Calculated properties

orthorhombic Co₃Ni₃In₂ (Fmmm); DFT (r2SCAN) (remark: doubtful: it includes the strain energy of another functional's geometry); energy of mixing from Ni3In and Co3In in the Pm-3m structure -0.814 meV/atom